{"compound": "La-Cr-Al compound La2CrAl3", "space_group": "P63/mmc", "method": "DFT (r2SCAN)", "density of electronic states g(E) within roughly 0.4 eV on either side of the Fermi level [states/eV per atom]": 0.590, "near-EF spin polarization [%]": 7.70, "maximum site-projected spin moment [μB]": 3.727}
{"compound": "Ba-Au-Zn compound Ba2AuZn3", "space_group": "Fmmm", "system": "V_Ba^{0} center (next to 4 Au and 8 Zn), supercell size: 36 atoms", "method": "DFT (r2SCAN)", "density of electronic states g(E) within roughly 0.4 eV on either side of the Fermi level [states/eV per atom]": 0.665}
{"compound": "Nb4Ru4C3N", "space_group": "I4mm", "method": "DFT (r2SCAN)", "Debye characteristic temperature from elastic data [K]": 617.0}
{"compound": "SnGeSi", "space_group": "P-3m1", "system": "V_Ge^{0} center, supercell size: 24 atoms", "method": "r2SCAN+SOC", "density of electronic states g(E) within roughly 0.4 eV on either side of the Fermi level [states/eV per atom]": 0.267}
{"compound": "BaIrGe", "space_group": "P213", "system": "(001) surface, 10.1 Å film", "method": "vdW-DF", "work function φ [eV]": 2.15}
{"compound": "platinum nickel fluoride PtNiF2", "space_group": "R-3m", "system": "(11-20) face, slab thickness = 7.0 Å", "method": "DFT (PBEsol)", "density of electronic states g(E) within roughly 0.2 eV on either side of the Fermi level [states/eV per atom]": 0.732, "near-EF spin polarization [%]": -72.46, "maximum site-projected spin moment [μB]": 1.656}
{"compound": "strontium copper chromium arsenide SrCuCrAs2", "space_group": "I-4m2", "method": "DFT (PBEsol)", "density of electronic states g(E) within roughly 0.2 eV on either side of the Fermi level [states/eV per atom]": 0.478, "near-EF spin polarization [%]": 83.78, "Voigt–Reuss–Hill shear modulus [GPa]": 28.23, "isotropic Young's modulus in the Voigt–Reuss–Hill (VRH) scheme [GPa]": 73.81, "elastic constant C11 [GPa]": 120.9, "elastic constant C12 [GPa]": 35.61}
{"compound": "titanium germanide Ti5Ge3", "space_group": "P63/mcm", "system": "Au_Ti center (15-fold site), 1 out of 20", "method": "r2SCAN+D3(BJ)", "substitution energy E_sub [eV]": 1.53}
{"compound": "SbP5", "space_group": "Cm", "system": "As substituting for P (site 2 of 5), 1 in 30", "method": "rVV10", "substitution energy E_sub [eV]": 0.01}
{"compound": "4Hb-TaS2", "system": "Br_S center (site 1 of 2), 1 out of 24", "method": "r2SCAN+D3(BJ)-ATM", "density of electronic states g(E) within roughly 0.4 eV on either side of the Fermi level [states/eV per atom]": 0.536}
{"compound": "lanthanum tin oxide LaSnO", "space_group": "P4/nmm", "system": "(100) face, slab thickness = 6.1 Å", "method": "hybrid DFT (HSE06)", "calculated Eg [eV]": 0.00}
{"compound": "gold cobalt oxide AuCoO2", "space_group": "P63/mmc", "method": "DFT (r2SCAN)", "calculated largest spacing between adjacent energy levels near the Fermi level [eV]": 0.616, "calculated energy gap between occupied and unoccupied states [eV]": 0.616}
{"compound": "Co-Ni-Ga compound CoNi2Ga6", "space_group": "P-3m1", "system": "Li_Ni center, 1 out of 8", "method": "DFT (r2SCAN)", "remark": "doubtful", "substitution energy E_sub [eV]": 1.03}
{"compound": "ytterbium gold indium germanide Yb3AuIn3Ge2", "space_group": "P-62m", "system": "(10-10) face, slab thickness = 12.6 Å", "method": "PET-OMat-S (machine-learned potential)", "surface energy [J/m²]": 0.68}
{"compound": "strontium tin fluoride SrSnF6", "space_group": "P312", "method": "hybrid DFT (HSE06)", "atomic volume [Å³ per atom]": 17.7}
{"compound": "cadmium zinc sulfide CdZn2S3", "space_group": "Cm", "system": "Al_Cd center (site 2 of 2), 1 out of 6", "method": "AM05", "remark": "doubtful: it includes the strain energy of another functional's geometry", "substitution energy E_sub [eV]": 0.29}